## Sc4TeSe5 (space group C2), +3.6% uniaxial strain along [100]
GGA-PBEsol results
remark: doubtful
electron effective mass: 1.22 electron masses

## C12H6S6 (space group C2/c, no. 15)
r²SCAN+D3(BJ) results
remark: doubtful
electron effective mass: 2.13 electron masses

## C20H13Br2As (space group P-1, no. 2)
LDA results
electron effective mass: 2.82 electron masses

## S1 Se5 Si1 Sn2 (space group P3m1, no. 156)
r²SCAN+rVV10 results
electron effective mass: 0.50 electron masses